DFT results

According to transition-state theory on rev-vdW-DF2//r2SCAN+rVV10 (no better than guessing on published processes), the initial uptake of bis(ethylcyclopentadienyl)ruthenium with no inhibitor on bare Ru(0001) versus amorphous Si2N2O with 1.7 NH2, 3.4 OH and 3.4 NH per nm² (precursor partial pressure 10 Pa) (remark: this method missed its lab check on sticking probabilities; first steps on ideal surfaces, not a film's selectivity; one patch of a glass that a learned potential made; the slab has a lower form; this approach missed its lab check on selectivity; uptake on Ru(0001) may be too high; uptake on Si2N2O may be too high) has a log10 of the relative uptake rate on Ru(0001) versus Si₂N₂O at 150 °C of 23.8, a log10 of the relative uptake rate on Ru(0001) versus Si₂N₂O at 250 °C of 19.1 and a log10 of the relative uptake rate on Ru(0001) versus Si₂N₂O at 350 °C of 16.1.